First-principles data

Crystal, Symmetry, Case, Method, Result
MgPbCSe, "R3m, #160", "(11-20) surface plane, t_film = 3.9 Å", PBEsol, avg. NN distance rNN 2.222 Å; film thickness measured between the outermost atomic centers 2.177 Å; shortest interatomic distance 2.059 Å
TiPdSi2, "Pmc21, #26", "(010) surface plane, t_film = 14.4 Å", PBE, avg. NN distance rNN 2.451 Å; film thickness measured between the outermost atomic centers 13.69 Å; shortest interatomic distance 2.388 Å
BiSbSeTe2, "C2/m, #12", "nanosheet, 2-layer slab", PBE+D3(BJ), avg. NN distance rNN 2.988 Å; thickness t measured between outermost atomic centres 17.07 Å; average layer spacing d_avg 9.914 Å
K2S3, Cmc21, "(100) surface, 3.7 Å film", PBE, avg. NN distance rNN 2.474 Å; film thickness measured between the outermost atomic centers 3.355 Å; shortest interatomic distance 2.092 Å